DFT results

An O atom (of a hydroxyl; neighbours In at 2.22 Å (which has 6 O), In at 2.29 Å (6 O), In at 2.36 Å (7 O); H at 0.971 Å; 0.97 Å from the defect) at interstitial H (charge +1; as a hydroxyl; nearest metals In at 2.7 Å, Ga at 2.7 Å, In at 2.8 Å, In at 2.8 Å and Ga at 3.2 Å) in a-InGaZnO (In:Ga:Zn = 4:2:3) (convolved with a 1 eV broadening function, energies calibrated on the observed peak of ZnO) was studied in r²SCAN with half a core hole (remark: not checked against measurements; a learned potential made the glass), where its oxygen K-edge photoabsorption cross section at peak 1 of 2 equals 1.28 Mb and its peak absorption cross section at the oxygen K edge (2nd peak out of 2) equals 1.14 Mb. the reaction Mo((CH3)3CN)2Cl2* + Si* → Mo((CH3)3CN)2Cl* + SiCl* on Mo(110) was studied in harmonic transition-state theory on r²SCAN+rVV10//rev-vdW-DF2 (remark: the same calculation in rev-vdW-DF2 missed its lab check on barriers), where its lg(k$_f$/s⁻¹) at 200 °C, site-normalised, unit coverages equals 1.0, its lg(k$_f$/s⁻¹) at 300 °C, site-normalised, unit coverages equals 3.0, its lg(k$_f$/s⁻¹) at 400 °C, site-normalised, unit coverages equals 4.4 and its log10 of the reverse reaction rate per site in s⁻¹ at unit coverages and 300 °C equals 8.5. Within ωB97M-V//ωB97X-D3(BJ), the gas-phase dissociative ionization e⁻ + BuPO3H2 → nBu⁺ (rearranged) + PO(OH)2 + 2 e⁻ (parent molecule: butylphosphonic acid) (remark: not checked against measurements) is found to have a thermochemical threshold at 0 K of 10.89 eV. the reaction Al(CH3CH(CH2)CH3)2F* → Al(CH3CH(CH2)CH3)2* + F* on Al/Rh-terminated RhAl(110) was studied in r²SCAN+rVV10//rev-vdW-DF2 (remark: the same calculation in rev-vdW-DF2 missed its lab check), where its activation energy from the adsorbed reactant equals 0.87 eV and its E$_a$,app (from the gas-phase reactant) equals -1.53 eV. the reaction MoO2(NH2)Cl2* → MoO2(NH2)Cl* + Cl* on β-Mo2N(001) was studied in non-spin-polarized r²SCAN+rVV10//rev-vdW-DF2 in VASP (remark: the same calculation in rev-vdW-DF2 missed its lab check; these minima needn't be the lowest), where its forward activation energy from the local minimum immediately preceding the transition state equals 0.079 eV and its reverse activation barrier from the local minimum immediately after the transition state equals 0.226 eV. Within rev-vdW-DF2, CN adsorbed on Si-terminated ZrSi2(021) (axes c < a < b) is found to have a d$_{min}$(C–Si), adsorbate C to surface Si of 1.84 angstrom, a d$_{min}$(C–Zr), adsorbate C to surface Zr of 2.46 angstrom, a d$_{min}$(N–Zr), adsorbate N to surface Zr of 2.47 angstrom and a carbon–nitrogen bond length in the adsorbate of 1.19 angstrom. A full inhibitor layer of 1,2,4-triazole (bound by triazole + NH2* → C2H2N3* + NH3) on a-Si$_3$N$_4$ with an areal density of 4.3 per nm² for NH$_2$ and 4.3 per nm² for NH (1.16 nm² periodic slab, molecular surface concentration 3.4 nm⁻²) was studied in HSE06-D3(BJ)//r²SCAN+rVV10 (remark: r2SCAN+rVV10 missed its lab check on layers' densities and losses; one patch of a glass that a learned potential made; the slab has a lower form; this layer may not form), where its layer-averaged reaction energy per molecule equals -0.26 eV and its reaction energy for returning the most weakly bound molecule to the layer equals -0.01 eV. An O atom (bonded to 3 In and 1 Zn at 2.05 to 2.19 Å) in a-InGaZnO (In:Ga:Zn = 4:1:1) (defect-free quenched configuration #3) was studied in r²SCAN with semicore states (remark: such values missed their lab check; a learned potential made the glass), where its C_Q (e²qQ/h) of ¹⁷O equals -2.74 MHz. a sliding vdW homobilayer of InSe (0° twist, initial stacking AbbA BccB, final stacking AbbA CaaC) (stacking written from the bottom layer up, anion sites capitalized) was studied in r²SCAN+rVV10, where its fixed lattice constant (a = a$_{monolayer}$) equals 4.005 angstrom. Within HSE06 on r²SCAN geometries, a Ga atom (neighbours O at 1.88, 1.89 and 1.91 Å; nearest metal Zn at 2.82 Å; 1.59 Å from the defect) with the most spin in its sphere at an O vacancy (charge +1; the missing O was bonded to 1 In and 2 Ga; nearest metals Ga at 1.6 Å, Ga at 2.8 Å, In at 2.8 Å, In at 2.9 Å and Zn at 3.2 Å) in amorphous In-Ga-Zn oxide (In:Ga:Zn = 1:2:1) (remark: a learned potential made the glass; this form is never the stable one in HSE06) is found to have a s-orbital spin population in the atom's PAW sphere of 0.170 electrons, a p contribution to the atom's net spin in its projector augmented-wave (PAW) sphere of 0.129 electrons and a spin-up minus spin-down d occupation in the atom's PAW sphere of 0.001 electrons. Within r²SCAN ΔSCF on r²SCAN+rVV10 geometries, a C atom (in a molecule with no bond to the surface; bonded to 3 H and C; one of 4 alike) of intact adsorbed SiH3(NiPr2) on amorphous SiO2 with 4.1 OH per nm² (coverage 0.69 per nm²) (remark: not checked against measurements; one small patch, and a learned potential made the glass; the surface is metastable, as it has a lower form; at best metastable, as a reacted form is lower) is found to have a C 1s BE shift (reference: C attached to C and 3 H in SiH$_3$(NiPr$_2$) vapor) of 0.18 eV, a C 1s BE shift due to initial-state effects (ref. C bound to 3 H and C in SiH$_3$(NiPr$_2$) vapour) of 0.76 eV and a final-state contribution to the C 1s core-level shift relative to C bonded to 3 H and C in gas-phase SiH$_3$(NiPr$_2$) of -0.58 eV. gaseous XeF3 (name: xenon trifluoride) was studied in ωB97X-D3(BJ), where its shortest center-to-ligand Xe-F distance equals 1.953 angstrom, its maximum Xe–F distance (central atom to ligand) equals 2.316 angstrom, its smallest F–Xe–F bond angle equals 90 ° and its ∠(F–Xe–F)_max equals 180 °.